First-principles data

Calculations on the UBi2 (100) surface in P4/nmm (d_slab = 4.4 Å) with LDA (remark: not the ground state; doubtful: it includes the strain energy of another functional's geometry) yield a surface energy of 1.00 J/m². With PBEsol, we obtain for the TlCuHfS3 (110) surface in Cmcm (d_slab = 10.6 Å) an ionization energy of 5.06 eV. Calculations on substitutional titanium on the zirconium site (TiZr) in Zr2MoB6 in P6/mmm (sublattice concentration 1/12) with HSE06 (remark: doubtful: it includes the strain energy of another functional's geometry) yield a substitution energy of -0.35 eV. With HSE06, we obtain for a neutral La interstitial in LaRu2GeP in I4mm (25-atom cell, from the pure elements) (remark: doubtful: it includes the strain energy of another functional's geometry) a formation energy of 6.11 eV. With r2SCAN+D3(BJ), we obtain for the ZnCN2 (110) surface in I-42d (d_slab = 15.5 Å) an ionization energy of 6.28 eV. Calculations on Sc4SnSe3 in Cmmm with PBEsol yield a volume of 20.9 Å³ per atom. Calculations on the VPd2Zn (110) surface in P4/mmm (d_slab = 3.9 Å) with HSE03 (remark: doubtful: it includes the strain energy of another functional's geometry) yield a surface energy of 1.75 J/m². Calculations on substitutional copper on the nickel site (CuNi) (site 2 of 2) in TiCoNi6 in P4/mmm (sublattice concentration 1/24) with PET-OMat-S (machine-learned potential) yield a substitution energy of 0.30 eV. Calculations on a neutral Te-on-Se antisite (site 2 of 4) in HfZrSe2Te2 in P3m1 (48-atom cell, from the pure elements) with SevenNet-0 (machine-learned potential) (remark: doubtful: it includes the strain energy of another functional's geometry) yield a formation energy of 0.69 eV. With LDA, we obtain for the (111) surface of δ-TiH2 in Fm-3m (15.2 Å film) (remark: doubtful: the average over energy may be far from the value at the Fermi level itself, and can even change the other way) a density of states within about 0.2 eV of the Fermi level of 0.690 states/eV per atom. Calculations on substitutional bromine on the selenium site (BrSe) in Hf4SnC2Se in P-6m2 (sublattice concentration 1/4) with r2SCAN yield a density of states within about 0.4 eV of the Fermi level of 0.286 states/eV per atom. With HSEsol, we obtain for the tetragonal GdNbO4 (001) surface (d_slab = 8.3 Å) a magnetic moment of 1.17 μB per atom. Calculations on substitutional rhodium on the platinum site (RhPt) in Fr2PtH2 in I4/mmm (sublattice concentration 1/5) with r2SCAN+rVV10 yield a substitution energy of 2.23 eV. Calculations on Ni2Zr2Ge3 in Cmcm with HISS yield a calculated band gap of 0.00 eV. With PBEsol, we obtain for the In2Cu2Sn (001) surface in C2/c (d_slab = 5.7 Å) a mean distance to the nearest neighbour of 2.549 Å, a distance between the film's outermost nuclei of 4.040 Å and a shortest distance between two atoms of 2.470 Å. Calculations on a neutral vacant lead site (VPb) (site 2 of 2) in Pb3CdSeTe3 in Pmmm (supercell size: 32 atoms) with mBEEF (remark: doubtful: the moment doesn't fit the electron count, so bands are partly filled on this k-mesh) yield a net spin moment of the cell of 1.497 μB and a largest spin moment on one atom of 0.126 μB. Calculations on Sn6GeSi5 in Pm with LDA yield a density of states within about 0.4 eV of the Fermi level of 0.067 states/eV per atom. Calculations on Mg substituting for Ni (site 1 of 2) in SrNi4O8 in R-3m (25% Mg) with PBEsol yield a lattice constant a of 5.682 Å, a lattice constant c of 17.75 Å, a mean distance from the doped site to its 6 nearest neighbours of 2.011 Å and a change in volume per atom of 2.111 %. Calculations on the MnFeCoPd (110) surface in P4mm (d_slab = 7.7 Å) with r2SCAN yield a work function of 4.51 eV. With PBEsol, we obtain for BaPbZr2O6 in Imm2 a mean electronic relative permittivity of 5.524 and a long-wavelength refractive index (mean over directions) of 2.350. Calculations on the (001) surface of LaFeF6 in Fm-3m (4.3 Å film) with PBEsol yield an ionization energy of 5.87 eV. Calculations on the (110) surface of ZrCu2Ga in Fm-3m (4.3 Å film) with r2SCAN+SOC yield a surface energy of 1.65 J/m². Calculations on the Ca3IrIn3Ge2 (10-10) surface in P-62m (d_slab = 12.6 Å) with PBEsol yield a surface energy of 0.96 J/m². Calculations on Co4IrPtCu4Al6 in Fmm2 with PET-OMat-S (machine-learned potential) yield a formation energy of -0.36 eV per atom. Calculations on the La2Zn6Ge3 (10-10) surface in P-62m (d_slab = 13.2 Å) with MACE-MPA-0 (machine-learned potential) yield a surface energy of 0.90 J/m². Calculations on a neutral vacant titanium site (VTi) (next to 8 Ir, 2 Nb and 2 Ti) in Ti5NbIr6 in Immm (supercell size: 24 atoms, reference: pure elements) with HSE06 (remark: doubtful: it includes the strain energy of another functional's geometry) yield a formation energy of 3.52 eV. With r2SCAN, we obtain for a neutral interstitial oxygen atom (O_i) in SrBeAsH in P4/nmm (supercell size: 32 atoms) a largest shift of a host atom of 1.114 Å. Calculations on W2V2S2Te5Se in Cm with LDA yield a calculated band gap of 0.00 eV. With r2SCAN, we obtain for ScSb3Se4Te2 in Cm (remark: doubtful: it includes the strain energy of another functional's geometry) a formation energy of -0.64 eV per atom. Calculations on BaNbRhAs2 in I-4m2 with WC yield a density of states within about 0.2 eV of the Fermi level of 0.822 states/eV per atom. Calculations on a neutral Ru vacancy in LaRuGe in P4/nmm (24-atom cell) with r2SCAN+SOC yield a density of states within about 0.4 eV of the Fermi level of 0.713 states/eV per atom. Calculations on Hf2Rh in Fd-3m with r2SCAN+SOC yield a density of states within about 0.4 eV of the Fermi level of 0.807 states/eV per atom.